Simulation summary

Formula & Space group & Functional & Remark & Result & expt. \\
\hline
Cl12 Fe12 Hg1 O13 & Pm & r2SCAN+U+rVV10 & - & maximum on-site magnetic moment 3.91 Bohr magnetons; μ$_{0M}$ 0.00 T; min(E$_{non}$-FM) − E$_{FM}$ -109 meV per magnetic atom & - \\
Pt1 U1 & Cmcm & r²SCAN & - & maximum on-site magnetic moment 2.29 Bohr magnetons; μ$_{0M}$ 0.00 T; magnitude of the spin polarisation of the Fermi-level density of states 0.0 %; min(E$_{non}$-FM) − E$_{FM}$ -13 meV per magnetic atom & saturation moment per atom = 0.113 μB (CrB type) \\
AuCu3-type UIn$_3$ & - & r²SCAN & - & maximum on-site magnetic moment 2.56 Bohr magnetons; μ$_{0M}$ 0.00 T; magnitude of the spin polarisation of the Fermi-level density of states 0.0 %; min(E$_{non}$-FM) − E$_{FM}$ -41 meV per magnetic atom & ordered moment = 1 μB (AuCu3 type, for U, neutron diffraction or Mössbauer) \\
LiMo4B4 & P-4m2 & r2SCAN+rVV10 & the magnetic order is undecided & maximum on-site magnetic moment 0.15 Bohr magnetons; μ$_{0M}$ 0.00 T; magnitude of the spin polarisation of the Fermi-level density of states 0.0 %; min(E$_{non}$-FM) − E$_{FM}$ -3 meV per magnetic atom & - \\
UPt4Au & F-43m & r²SCAN & - & maximum on-site magnetic moment 1.98 Bohr magnetons; μ$_{0M}$ 0.00 T; magnitude of the spin polarisation of the Fermi-level density of states 0.0 %; min(E$_{non}$-FM) − E$_{FM}$ -8 meV per magnetic atom & - \\
Co1 Ge1 La1 & Pnma & r²SCAN & - & maximum on-site magnetic moment 1.46 Bohr magnetons; μ$_{0M}$ 0.00 T; magnitude of the spin polarisation of the Fermi-level density of states 0.0 %; min(E$_{non}$-FM) − E$_{FM}$ -89 meV per magnetic atom & - \\
Co1 O7 V2 & R$\bar{3}$ & r2SCAN+U & - & maximum on-site magnetic moment 0.98 Bohr magnetons; μ$_{0M}$ 0.00 T; min(E$_{non}$-FM) − E$_{FM}$ -1 meV per magnetic atom & - \\
Eu3 Na2 & C2/m & r2SCAN+rVV10 & - & maximum on-site magnetic moment 7.38 Bohr magnetons; μ$_{0M}$ 0.00 T; magnitude of the spin polarisation of the Fermi-level density of states 0.0 %; min(E$_{non}$-FM) − E$_{FM}$ -24.5 meV per magnetic atom & - \\